Calculated properties

Compound, Symmetry, Case, Theory, Remark, Result
wurtzite AlN, P6_3mc, "point defect B_i, +1 charge state, 1 × 10²⁰ defects per cm³, excluding phonon scattering by free carriers", PBEsol (partly with r²SCAN force constants) + T-matrix and Boltzmann transport, the same calculation in r2SCAN missed its lab check on dopants that give free carriers; the defect's scattering is probably a little low, mean phonon-defect scattering rate from the force-constant change alone (2 THz) 0.73 ns⁻¹; mean phonon-defect scattering rate from the force-constant change alone (3 THz) 4.9 ns⁻¹; mean phonon-defect scattering rate from the force-constant change alone (4 THz) 26 ns⁻¹; mean phonon-defect scattering rate from the force-constant change alone (6 THz) 190 ns⁻¹; mean phonon-defect scattering rate from the force-constant change alone (8 THz) 120 ns⁻¹; mean phonon-defect scattering rate from the force-constant change alone (12 THz) 84 ns⁻¹
ZnInGaO4, R3m, "Fe on Ga's site, ordered model, neutral, 5 unpaired electrons, 1e20 defects/cm³", PBEsol (partly with r²SCAN force constants) + T-matrix and Boltzmann transport, "the same calculation in r2SCAN missed its lab check; leaves out scattering by the defect's spin or reorientation; the real, disordered material conducts heat much less well", mean phonon-defect scattering rate from the force-constant change alone (0.5 THz) 0.0010 ns⁻¹; mean phonon-defect scattering rate from the force-constant change alone (1 THz) 0.014 ns⁻¹; mean phonon-defect scattering rate from the force-constant change alone (1.5 THz) 0.066 ns⁻¹; mean phonon-defect scattering rate from the force-constant change alone (2 THz) 0.25 ns⁻¹; mean phonon-defect scattering rate from the force-constant change alone (3 THz) 2.1 ns⁻¹; mean phonon-defect scattering rate from the force-constant change alone (4 THz) 8.7 ns⁻¹
3C-SiC, -, "point defect Sr_Si, defect conc. 1E20/cm3, q = +2, 2 unpaired e⁻, excl. free-carrier scattering", HSE06 (partly with r²SCAN force constants) + T-matrix and Boltzmann transport, "the same calculation in r2SCAN missed its lab check on dopants that give free carriers; the defect's scattering is probably a little low; leaves out scattering by the defect's spin or reorientation; from a small supercell, whose images affect the defect strongly", mean phonon-defect scattering rate from the force-constant change alone (2 THz) 1.4 ns⁻¹; mean phonon-defect scattering rate from the force-constant change alone (3 THz) 12 ns⁻¹; mean phonon-defect scattering rate from the force-constant change alone (4 THz) 140 ns⁻¹; mean phonon-defect scattering rate from the force-constant change alone (6 THz) 210 ns⁻¹; mean phonon-defect scattering rate from the force-constant change alone (8 THz) 150 ns⁻¹; mean phonon-defect scattering rate from the force-constant change alone (12 THz) 96 ns⁻¹
B1 MgO, -, "point defect Fe_i, defect conc. 1E20/cm3, q = +2, 4 unpaired e⁻, excl. free-carrier scattering", r²SCAN + T-matrix and Boltzmann transport, "this method missed its lab check on dopants that give free carriers; the defect's scattering is probably a little low; leaves out scattering by the defect's spin or reorientation; rough, as an atom is too loosely held to be harmonic", mean phonon-defect scattering rate from the force-constant change alone (2 THz) 280 ns⁻¹; mean phonon-defect scattering rate from the force-constant change alone (3 THz) 350 ns⁻¹; mean phonon-defect scattering rate from the force-constant change alone (4 THz) 240 ns⁻¹; mean phonon-defect scattering rate from the force-constant change alone (6 THz) 260 ns⁻¹; mean phonon-defect scattering rate from the force-constant change alone (8 THz) 240 ns⁻¹; mean phonon-defect scattering rate from the force-constant change alone (12 THz) 300 ns⁻¹
diamond cubic Si, Fd-3m, "point defect Cu_Si, -1 charge state, 1 × 10²⁰ defects per cm³, excluding phonon scattering by free carriers", r²SCAN + T-matrix and Boltzmann transport, "this method missed its lab check on dopants that give free carriers; rough, as its electronic state depends on the k-points; sensitive to a small gap between the defect's levels", mean phonon-defect scattering rate from the force-constant change alone (1 THz) 1.3 ns⁻¹; mean phonon-defect scattering rate from the force-constant change alone (1.5 THz) 10 ns⁻¹; mean phonon-defect scattering rate from the force-constant change alone (2 THz) 70 ns⁻¹; mean phonon-defect scattering rate from the force-constant change alone (3 THz) 240 ns⁻¹; mean phonon-defect scattering rate from the force-constant change alone (4 THz) 140 ns⁻¹; mean phonon-defect scattering rate from the force-constant change alone (6 THz) 95 ns⁻¹
cubic diamond (C), -, "point defect O_C, defect charge -1, spin moment 1 μB, 1×10²⁰ defects per cm³, phonon-electron scattering not included", r²SCAN + T-matrix and Boltzmann transport, "this method missed its lab check on dopants that give free carriers; leaves out scattering by the defect's spin or reorientation; rough, as its spin state depends on the k-points", mean phonon-defect scattering rate from the force-constant change alone (4 THz) 0.42 ns⁻¹; mean phonon-defect scattering rate from the force-constant change alone (6 THz) 2.6 ns⁻¹; mean phonon-defect scattering rate from the force-constant change alone (8 THz) 12 ns⁻¹; mean phonon-defect scattering rate from the force-constant change alone (12 THz) 170 ns⁻¹; mean phonon-defect scattering rate from the force-constant change alone (16 THz) 140 ns⁻¹; mean phonon-defect scattering rate from the force-constant change alone (24 THz) 100 ns⁻¹
α-Ga2O3, R-3c, "P on O's site, charge -1, no free-carrier scattering, 1e20 defects/cm³", PBEsol (partly with r²SCAN force constants) + T-matrix and Boltzmann transport, the same calculation in r2SCAN missed its lab check on dopants that give free carriers; the defect's scattering is probably a little low, mean phonon-defect scattering rate from the force-constant change alone (1.5 THz) 6.1 ns⁻¹; mean phonon-defect scattering rate from the force-constant change alone (2 THz) 29 ns⁻¹; mean phonon-defect scattering rate from the force-constant change alone (3 THz) 170 ns⁻¹; mean phonon-defect scattering rate from the force-constant change alone (4 THz) 110 ns⁻¹; mean phonon-defect scattering rate from the force-constant change alone (6 THz) 120 ns⁻¹; mean phonon-defect scattering rate from the force-constant change alone (8 THz) 160 ns⁻¹
cubic BP, -, "point defect S_P, +1 charge state, 1 × 10²⁰ defects per cm³, excluding phonon scattering by free carriers", r²SCAN + T-matrix and Boltzmann transport, this method missed its lab check on dopants that give free carriers, mean phonon-defect scattering rate from the force-constant change alone (1.5 THz) 0.0021 ns⁻¹; mean phonon-defect scattering rate from the force-constant change alone (2 THz) 0.0065 ns⁻¹; mean phonon-defect scattering rate from the force-constant change alone (3 THz) 0.033 ns⁻¹; mean phonon-defect scattering rate from the force-constant change alone (4 THz) 0.11 ns⁻¹; mean phonon-defect scattering rate from the force-constant change alone (6 THz) 0.62 ns⁻¹; mean phonon-defect scattering rate from the force-constant change alone (8 THz) 2.9 ns⁻¹
alpha-Al2O3, -, "point defect Co_Al, defect conc. 1E20/cm3, q = -1, 3 unpaired e⁻, excl. free-carrier scattering", PBEsol (partly with r²SCAN force constants) + T-matrix and Boltzmann transport, the same calculation in r2SCAN missed its lab check on dopants that give free carriers; the defect's scattering is probably a little low; leaves out scattering by the defect's spin or reorientation, mean phonon-defect scattering rate from the force-constant change alone (2 THz) 0.17 ns⁻¹; mean phonon-defect scattering rate from the force-constant change alone (3 THz) 0.83 ns⁻¹; mean phonon-defect scattering rate from the force-constant change alone (4 THz) 2.8 ns⁻¹; mean phonon-defect scattering rate from the force-constant change alone (6 THz) 26 ns⁻¹; mean phonon-defect scattering rate from the force-constant change alone (8 THz) 53 ns⁻¹; mean phonon-defect scattering rate from the force-constant change alone (12 THz) 93 ns⁻¹
wurtzite ZnO, -, "point defect F_i, -1 charge state, 1 × 10²⁰ defects per cm³, excluding phonon scattering by free carriers", PBEsol (partly with r²SCAN force constants) + T-matrix and Boltzmann transport, the same calculation in r2SCAN missed its lab check on dopants that give free carriers; the defect's scattering is probably a little low; the longest shear waves are probably too slow, mean phonon-defect scattering rate from the force-constant change alone (0.5 THz) 0.034 ns⁻¹; mean phonon-defect scattering rate from the force-constant change alone (1 THz) 0.48 ns⁻¹
cubic BAs, -, "point defect In_B, electrically neutral, 1x10^20 defects/cc", HSE06 (partly with r²SCAN force constants) + T-matrix and Boltzmann transport, "the same calculation in r2SCAN missed its lab check; from a small supercell, whose images affect the defect strongly", mean phonon-defect scattering rate from the force-constant change alone (1.5 THz) 0.21 ns⁻¹; mean phonon-defect scattering rate from the force-constant change alone (2 THz) 0.73 ns⁻¹; mean phonon-defect scattering rate from the force-constant change alone (3 THz) 6.3 ns⁻¹; mean phonon-defect scattering rate from the force-constant change alone (4 THz) 110 ns⁻¹; mean phonon-defect scattering rate from the force-constant change alone (6 THz) 67 ns⁻¹; mean phonon-defect scattering rate from the force-constant change alone (8 THz) 36 ns⁻¹
zinc-blende InP, F-43m, "Sb on P's site, neutral, 1e20 defects/cm³", PBEsol (partly with r²SCAN force constants) + T-matrix and Boltzmann transport, the same calculation in r2SCAN missed its lab check, mean phonon-defect scattering rate from the force-constant change alone (0.5 THz) 0.0081 ns⁻¹; mean phonon-defect scattering rate from the force-constant change alone (1 THz) 0.29 ns⁻¹; mean phonon-defect scattering rate from the force-constant change alone (1.5 THz) 12 ns⁻¹; mean phonon-defect scattering rate from the force-constant change alone (2 THz) 27 ns⁻¹; mean phonon-defect scattering rate from the force-constant change alone (3 THz) 0.76 ns⁻¹